r2SCAN meta-GGA run on SbScSeTe2, free-standing 2D crystal (remark: doubtful) finished: electron affinity (EA) = 4.10 eV